| Crystal | Space group | Method | Remark | ΔH_mix relative to ZnGa2O4 (Fd-3m) and ZnAl2O4 (Fd-3m) [meV per atom] |
|---|---|---|---|---|
| ZnAlGaO4 | Imma, orthorhombic | WC | - | 7.449 |
| Zn2Al3GaO8 | R-3m, rhombohedral | DFT-LDA | doubtful: it includes the strain energy of another functional's geometry | 5.701 |